Computed values

With HSE06 + one-dimensional multiphonon theory, we obtain for the V_{N} defect in Si2N2O in Cmc21 (total magnetization (μB): 1 for q = 0, 0 for q = -1) (remark: the same atoms are lower as another defect; such values missed their lab check badly, and real capture can be far faster) a direct nonradiative multiphonon electron capture cross section at room temperature, initial charge state 0 of 3.8e-20 cm², a direct nonradiative multiphonon electron capture cross section at T = 150 K, initial charge state 0 of 1.6e-20 cm², a direct nonradiative multiphonon electron capture cross section at T = 450 K, initial charge state 0 of 1.3e-19 cm², an electron trapping coefficient at room temperature via direct multiphonon emission, trap charge state 0 prior to capture of 6.6e-13 cm³/s and a thermal activation energy of σn near 300 K, electron capture at q = 0 of 0.06 eV.